stibnite Sb2S3 (Pnma, orthorhombic), +1.5% uniaxial strain along [001], other dimensions held | r²SCAN+D3(BJ) | electron band mass 0.42 m₀
Sr2Sc2O5 (P4/mmm) | v2-sregTM | electron band mass 0.77 m₀
C5H4F2OS2 (C2/c, monoclinic), +1.5% biaxial strain in the (100) plane | r²SCAN+rVV10 (remark: doubtful) | electron band mass 2.68 m₀
B8 MgTe, +1% uniaxial strain along [11-20] | r²SCAN | electron band mass 0.29 m₀